DFT results

rhombohedral B2NP [R3m, #160] by SevenNet-0 (machine-learned potential) => elastic modulus C44 87.21 GPa
trigonal In2GaSb3 [P3m1, #156] by PET-OMAD-S (machine-learned potential) => elastic modulus C44 19.48 GPa, Poisson's ratio (Voigt–Reuss–Hill average) 0.285, Vickers hardness HV from an empirical formula 3.282 GPa, polycrystalline longitudinal sound velocity 3.578 km s⁻¹, transverse sound velocity vt of the polycrystalline aggregate 1.961 km s⁻¹, Debye temperature derived from elastic moduli 203.9 K
rhombohedral Sc2Al2C2Si [R3m, #160] by SevenNet-0 (machine-learned potential) => elastic modulus C44 24.14 GPa
elemental silver by PBEsol => elastic modulus C44 53.24 GPa, Poisson's ratio (Voigt–Reuss–Hill average) 0.366, polycrystalline longitudinal sound velocity 3.916 km s⁻¹, transverse sound velocity vt of the polycrystalline aggregate 1.800 km s⁻¹, Debye temperature derived from elastic moduli 236.6 K [measured: C44 = 45.5 GPa (cubic, single crystal, 298 K, adiabatic), Poisson's ratio = 0.37 (fcc), longitudinal speed of sound = 3600 m/s (typical value), transverse speed of sound = 1590 m/s, or 1.59 km/s (from measured elastic properties), Debye temperature = 215 K (representative value)]
cubic ZnLi [Pm-3m, #221] by r²SCAN => elastic modulus C44 50.94 GPa, Poisson's ratio (Voigt–Reuss–Hill average) 0.295
aluminum by r²SCAN => elastic modulus C44 48.68 GPa, Poisson's ratio (Voigt–Reuss–Hill average) 0.294, polycrystalline longitudinal sound velocity 7.346 km s⁻¹, transverse sound velocity vt of the polycrystalline aggregate 3.970 km s⁻¹, Debye temperature derived from elastic moduli 525.0 K [measured: C44 = 28.21 GPa (single crystal, 300 K), Poisson's ratio = 0.34 (pure, soft), longitudinal speed of sound = 6320 m/s (acoustic wave velocities), transverse speed of sound = 3100 m/s, or 3.1 km/s (fcc, 293 K), Debye temperature = 398 K (representative value)]
trigonal Ta2W4CN5 [P3m1, #156] by PET-OMat-S (machine-learned potential) => elastic modulus C44 257.7 GPa, Poisson's ratio (Voigt–Reuss–Hill average) 0.243, polycrystalline longitudinal sound velocity 6.456 km s⁻¹, transverse sound velocity vt of the polycrystalline aggregate 3.761 km s⁻¹, Debye temperature derived from elastic moduli 566.5 K
hexagonal Li8RhO6 [P6_3cm, #185] by MACE-MPA-0 (machine-learned potential) => elastic modulus C44 39.61 GPa, Poisson's ratio (Voigt–Reuss–Hill average) 0.308, polycrystalline longitudinal sound velocity 6.467 km s⁻¹, transverse sound velocity vt of the polycrystalline aggregate 3.404 km s⁻¹, Debye temperature derived from elastic moduli 530.2 K